Task: estimate the DFT-r2SCAN result for K2CAsPO7 (P21/m, No. 11).
Answer: V_zz(As) -26.8 ×10²¹ V/m², η of the EFG at As 0.47, abs(C_Q) for As 202 MHz, max. NQR freq. (As) 105 MHz, V_zz(P) 5.03 ×10²¹ V/m² and η of the EFG at P 0.78

Task: estimate the DFT-r2SCAN result for MgNb2Se4 (C2/m, No. 12).
Answer: V_zz(Mg) -0.72 ×10²¹ V/m², η of the EFG at Mg 0.16, abs(C_Q) for Mg 3.46 MHz, max. NQR freq. (Mg) 1.03 MHz, V_zz(Nb) -3.11 ×10²¹ V/m² and η of the EFG at Nb 0.71

Task: estimate the DFT-r2SCAN result for CuAuSbTe (R-3m, No. 166).
Answer: V_zz(Cu) 1.86 ×10²¹ V/m², η of the EFG at Cu 0.00, abs(C_Q) for Cu 9.90 MHz, max. NQR freq. (Cu) 4.95 MHz, V_zz(Te) 2.87 ×10²¹ V/m² and η of the EFG at Te 0.00

Task: estimate the r2SCAN+rVV10 result for KBaHI2 (P4/nmm).
Answer: V_zz(K) 0.22 ×10²¹ V/m², η of the EFG at K 0.00, abs(C_Q) for K 0.318 MHz, max. NQR freq. (K) 0.159 MHz, V_zz(Ba) 6.16 ×10²¹ V/m² and η of the EFG at Ba 0.00

Q: What does DFT-r2SCAN give for Hf2Pd9Ga (P4/mmm)?
A: The V_zz(Ga) is 0.26 ×10²¹ V/m², the η of the EFG at Ga is 0.00, the abs(C_Q) for Ga is 1.09 MHz and the max. NQR freq. (Ga) is 0.547 MHz.

Task: estimate the DFT-r2SCAN result for Ba3CrO6 (Cmc21, No. 36).
Answer: V_zz(Cr) -1.91 ×10²¹ V/m², η of the EFG at Cr 0.09, abs(C_Q) for Cr 6.93 MHz and max. NQR freq. (Cr) 3.47 MHz

Task: estimate the DFT-r2SCAN result for Sr4IrSn (C2/c, No. 15).
Answer: V_zz(Sn) 14.9 ×10²¹ V/m² and η of the EFG at Sn 0.19

Q: What does DFT-r2SCAN give for Hf2TiNiRh2Al3 (Amm2, No. 38)?
A: The V_zz(Hf) is 11.8 ×10²¹ V/m², the η of the EFG at Hf is 0.33, the abs(C_Q) for Hf is 963 MHz, the max. NQR freq. (Hf) is 204 MHz, the V_zz(Ti) is 2.39 ×10²¹ V/m² and the η of the EFG at Ti is 0.13.

Q: What does DFT-r2SCAN give for Ag5Zn2In2 (P-1, No. 2)?
A: The V_zz(Zn) is -0.88 ×10²¹ V/m², the η of the EFG at Zn is 0.36, the abs(C_Q) for Zn is 2.60 MHz, the max. NQR freq. (Zn) is 0.761 MHz, the V_zz(In) is -2.87 ×10²¹ V/m² and the η of the EFG at In is 0.77.

Task: estimate the DFT-r2SCAN result for Th2Hg (I4/mcm, No. 140).
Answer: V_zz(Th) -45.5 ×10²¹ V/m², η of the EFG at Th 0.03, abs(C_Q) for Th 3425 MHz and max. NQR freq. (Th) 1027 MHz

Q: What does DFT-r2SCAN give for SrPdZn (P63/mmc, No. 194)?
A: The V_zz(Sr) is -3.13 ×10²¹ V/m², the η of the EFG at Sr is 0.00, the abs(C_Q) for Sr is 23.1 MHz, the max. NQR freq. (Sr) is 3.84 MHz, the V_zz(Pd) is 5.16 ×10²¹ V/m² and the η of the EFG at Pd is 0.00.

Q: What does r2SCAN+U give for CoSi(BO3)2 (R-3, No. 148)?
A: The V_zz(B) is 2.91 ×10²¹ V/m², the η of the EFG at B is 0.00, the abs(C_Q) for B is 2.86 MHz, the max. NQR freq. (B) is 1.43 MHz, the V_zz(O) is -8.83 ×10²¹ V/m² and the η of the EFG at O is 0.71.

Q: What does DFT-r2SCAN give for Ca2MgMnSe4 (P2/m, No. 10)?
A: The V_zz(Mg) is 0.152 ×10²¹ V/m², the η of the EFG at Mg is 0.10, the abs(C_Q) for Mg is 0.733 MHz, the max. NQR freq. (Mg) is 0.220 MHz, the V_zz(Mn) is 0.43 ×10²¹ V/m² and the η of the EFG at Mn is 0.17.

Q: What does r2SCAN+rVV10 give for C12H21CuN2Si (P-1, No. 2)?
A: The V_zz(Cu) is -11.9 ×10²¹ V/m², the η of the EFG at Cu is 0.26, the abs(C_Q) for Cu is 63.1 MHz, the max. NQR freq. (Cu) is 31.9 MHz, the V_zz(Si) is 4.07 ×10²¹ V/m² and the η of the EFG at Si is 0.46.

Task: estimate the DFT-r2SCAN result for C15 ThRu2.
Answer: V_zz(Th) -1.57 ×10²¹ V/m², η of the EFG at Th 0.00, abs(C_Q) for Th 118 MHz, max. NQR freq. (Th) 35.5 MHz, V_zz(Ru) -7.22 ×10²¹ V/m² and η of the EFG at Ru 0.00

Task: estimate the DFT-r2SCAN result for La3NiFeS7 (P63).
Answer: V_zz(La) 10.9 ×10²¹ V/m², η of the EFG at La 0.89, abs(C_Q) for La 54.5 MHz, max. NQR freq. (La) 10.7 MHz, V_zz(Ni) 1.28 ×10²¹ V/m² and η of the EFG at Ni 0.00

Q: What does r2SCAN+rVV10 give for MgZrSb2 (P-3m1, No. 164)?
A: The V_zz(Mg) is -0.83 ×10²¹ V/m², the η of the EFG at Mg is 0.00, the abs(C_Q) for Mg is 4.00 MHz, the max. NQR freq. (Mg) is 1.20 MHz, the V_zz(Zr) is -4.34 ×10²¹ V/m² and the η of the EFG at Zr is 0.00.

Q: What does r2SCAN+rVV10 give for C16H14N4O (P21)?
A: The V_zz(O) is 17.4 ×10²¹ V/m², the η of the EFG at O is 0.72, the abs(C_Q) for O is 10.8 MHz and the max. NQR freq. (O) is 2.98 MHz.

Task: estimate the DFT-r2SCAN result for Sr2Mg15Ag2 (R-3m, No. 166).
Answer: V_zz(Sr) 0.40 ×10²¹ V/m², η of the EFG at Sr 0.00, abs(C_Q) for Sr 2.96 MHz, max. NQR freq. (Sr) 0.493 MHz, V_zz(Ag) 1.28 ×10²¹ V/m² and η of the EFG at Ag 0.00

Q: What does DFT-r2SCAN give for Y3Rh2Sn (P4/mmm, No. 123)?
A: The V_zz(Rh) is 2.40 ×10²¹ V/m², the η of the EFG at Rh is 0.00, the V_zz(Sn) is -17.2 ×10²¹ V/m² and the η of the EFG at Sn is 0.00.

Q: What does DFT-r2SCAN give for Sr13Mg2 (P-1, No. 2)?
A: The V_zz(Mg) is 0.42 ×10²¹ V/m², the η of the EFG at Mg is 0.18, the abs(C_Q) for Mg is 2.01 MHz and the max. NQR freq. (Mg) is 0.598 MHz.

Q: What does DFT-r2SCAN give for Nb2AlB6 (P6/mmm, No. 191)?
A: The V_zz(Nb) is 3.49 ×10²¹ V/m², the η of the EFG at Nb is 0.00, the abs(C_Q) for Nb is 27.0 MHz, the max. NQR freq. (Nb) is 4.50 MHz, the V_zz(Al) is 0.80 ×10²¹ V/m² and the η of the EFG at Al is 0.00.

Task: estimate the DFT-r2SCAN result for Fe5Ni (Cmmm, No. 65).
Answer: V_zz(Ni) 0.46 ×10²¹ V/m², η of the EFG at Ni 0.89, abs(C_Q) for Ni 1.80 MHz and max. NQR freq. (Ni) 1.01 MHz

Q: What does DFT-r2SCAN give for LiNi4Al3 (P4/mmm, No. 123)?
A: The V_zz(Li) is 0.01 ×10²¹ V/m².